{"formula": "bare NiAl(110) surface", "case": "surface Al atom (bonded to 6 Ni and 4 Al, and to C of the adsorbate; level with the adsorbate-free surface's top heavy atom) beside intact adsorbed CH3, surface coverage 1.08 nm⁻²", "xc": "r²SCAN+rVV10", "smallest bonded Al–Ni distance [Å]": 2.44, "longest Al–Ni bond [Å]": 2.52, "length of the shortest aluminum–aluminum bond [Å]": 2.86, "max. Al-Al bond distance [Å]": 2.95, "surface–adsorbate Al–C bond length [Å]": 2.16}